Within RPBE ΔSCF on r2SCAN+rVV10 geometries, a surface Ru atom (bonded to 9 Ru, and to P of the adsorbate; 1.2 Å below the adsorbate-free surface's top heavy atom) beside intact adsorbed PH3 on Ru(0001)-p(2×2)-O (θ = 1/4, hcp sites) (coverage = 0.99/nm2) (remark: its lab check passed, but had no case like this; at best metastable, as a reacted form is lower) is found to have a Ru 3d5/2 binding energy (referenced to the Fermi level, calibrated to one measured line) of 279.67 eV and a Ru 3d5/2 binding energy shift relative to the substrate peak of -0.33 eV.